First-principles data

Compound  Theory  Result
Rh3Ag/Rh(111) (ε = +2%, T = 150 °C)  Ours   (PBE)  centre of gravity of the d band -1.74 eV; lowest second-layer exchange energy 0.76 eV; Ead of CO -2.07 eV; C–O stretch frequency of on-top CO 2013 cm^-1
Pd/Rh/Ir(111) at −2% strain  RPBE  centre of gravity of the d band -2.21 eV; lowest second-layer exchange energy 0.64 eV; OH adsorption energy relative to the scaling line 0.15 eV
Rh(111)-supported Cu3Ag  Ours   (PBE)  centre of gravity of the d band -2.17 eV; lowest second-layer exchange energy 0.51 eV; ORR overpotential 1.58 V; hydrogen overvoltage 0.10 V
Pd3Rh/Ir(111) (ε = +2%, T = 50 °C)  VASP (RPBE)  centre of gravity of the d band -1.99 eV; lowest second-layer exchange energy 0.09 eV; Ead of CO -1.67 eV; M-CO stretch of top-site CO 478 cm^-1; C–O stretch frequency of on-top CO 2021 cm^-1
Pd/Rh/Pt(111) at +2% strain  RPBE  centre of gravity of the d band -1.91 eV; lowest second-layer exchange energy 0.51 eV; OH adsorption energy relative to the scaling line 0.02 eV
Pd/Ru(0001) at −1% strain  Ours   (PBE)  centre of gravity of the d band -2.39 eV; lowest second-layer exchange energy 0.95 eV; OH adsorption energy relative to the scaling line -0.09 eV; ORR overpotential 0.921 V
Ru3Ge/Ru(0001) (ε = −2%, T = 100 °C)  RPBE  centre of gravity of the d band -1.57 eV; lowest second-layer exchange energy 1.62 eV; Ead of CO -1.47 eV
Pt3Pd/Re/Pt(111) at 200 °C  Ours   (PBE)  centre of gravity of the d band -2.94 eV; lowest second-layer exchange energy -0.02 eV; C–O stretch frequency of on-top CO 2052 cm^-1; T_des 449 K
Pt on Re(0001) at −2% strain and 285 °C  VASP (RPBE)  centre of gravity of the d band -2.68 eV; lowest second-layer exchange energy 0.04 eV; Ead of CO -0.873 eV; M-CO stretch of top-site CO 428 cm^-1
Pd overlayer on Pt/Au(111) held at 150 °C  VASP (RPBE)  centre of gravity of the d band -1.41 eV; lowest second-layer exchange energy -0.07 eV; M-CO stretch of top-site CO 467 cm^-1; C–O stretch frequency of on-top CO 2059 cm^-1
Au/Ir(111) slab with an applied strain of +1%  Ours   (PBE)  centre of gravity of the d band -3.70 eV; lowest second-layer exchange energy 1.49 eV; OH adsorption energy relative to the scaling line 0.12 eV; ORR overpotential 0.747 V
−1% strained Pd3Au/Ir(111) surface  VASP (RPBE)  centre of gravity of the d band -2.08 eV; lowest second-layer exchange energy 0.98 eV; OH adsorption energy relative to the scaling line 0.15 eV; ORR overpotential 0.521 V; hydrogen overvoltage 0.06 V
Cu/Rh/Ru(0001), 0 °C  RPBE  centre of gravity of the d band -2.05 eV; lowest second-layer exchange energy 0.68 eV
Pt3Ni/Re/Ru(0001) under −1.8% strain at 190 °C  RPBE  centre of gravity of the d band -2.95 eV; lowest second-layer exchange energy -0.06 eV; Ead of CO -1.06 eV
Ag3Pd/Ag(111) (ε = −1%, T = 200 °C)  RPBE  centre of gravity of the d band -3.77 eV; lowest second-layer exchange energy -0.22 eV
Pt overlayer on Re/Ru(0001) held at 200 °C  VASP (RPBE)  centre of gravity of the d band -2.75 eV; lowest second-layer exchange energy 1.10 eV; C–O stretch frequency of on-top CO 2069 cm^-1; T_des 253 K
Pt/Ru(0001) at −2% strain, 285 °C  VASP (RPBE)  centre of gravity of the d band -2.61 eV; lowest second-layer exchange energy 0.44 eV; Ead of CO -1.03 eV; M-CO stretch of top-site CO 504 cm^-1
Pt/Ir/Ru(0001) at −1% strain, 150 °C  Ours   (PBE)  centre of gravity of the d band -2.63 eV; lowest second-layer exchange energy 0.59 eV; Ead of CO -1.24 eV; M-CO stretch of top-site CO 500 cm^-1
Au/Pt(111) slab with an applied strain of +1%  Ours   (PBE)  centre of gravity of the d band -3.35 eV; lowest second-layer exchange energy 0.17 eV; ORR overpotential 0.734 V; electrochemical dissolution potential 1.59 V
Pd3Au/Ir/Ru(0001) surface  Ours   (PBE)  centre of gravity of the d band -2.25 eV; lowest second-layer exchange energy 1.38 eV; OH adsorption energy relative to the scaling line 0.08 eV; ORR overpotential 0.681 V
Pt3Sn/Re/Pd(111) under +1.2% strain at 150 °C  VASP (RPBE)  centre of gravity of the d band -2.65 eV; lowest second-layer exchange energy 0.40 eV; Ead of CO -0.839 eV; M-CO stretch of top-site CO 429 cm^-1; C–O stretch frequency of on-top CO 2053 cm^-1
−1.7% strained Pd(111) at 180 °C  RPBE  centre of gravity of the d band -1.79 eV; lowest second-layer exchange energy 0.00 eV
Ag3Cu/Pt/Au(111) at −0.2% strain, 190 °C  VASP (RPBE)  centre of gravity of the d band -3.39 eV; lowest second-layer exchange energy -0.03 eV; Ead of CO -0.829 eV; M-CO stretch of top-site CO 404 cm^-1; C–O stretch frequency of on-top CO 2025 cm^-1
Rh3Pd/Pd/Pt(111) under −1% strain at 150 °C  Ours   (PBE)  centre of gravity of the d band -1.62 eV; lowest second-layer exchange energy -0.38 eV; Ead of CO -2.25 eV; C–O stretch frequency of on-top CO 2029 cm^-1